DFT results

We ran r2SCAN+rVV10 on polar orthorhombic (Pca21) HfO2 with Y on 6.25% of the cation sites and Ta on 6.25% of the cation sites ((001) film at +2% biaxial strain, one quasi-random Hf28Y2Ta2O64 cell, uniform polarization reversal with the polar and spacer layers swapping roles) (remark: not checked against measurements) and found that its energy of the reversed state relative to the start, with the dopants left in place is -2.1 meV per formula unit and its spontaneous polarization (half the charge switched along c) is 45.5 μC/cm².